Calculated properties

r²SCAN gives orthorhombic Y2Pd2Sn in Immm, #71 an electric field gradient (EFG) Vzz at yttrium nuclei of 3.54 ×10²¹ V/m², a quadrupole asymmetry parameter for yttrium of 0.02, an electric field gradient (EFG) Vzz at palladium nuclei of 17.5 ×10²¹ V/m², a quadrupole asymmetry parameter for palladium of 0.10, a Pd quadrupolar coupling constant CQ (absolute value) of 279 MHz and a highest zero-field quadrupole resonance frequency of the Pd nuclei of 83.5 MHz.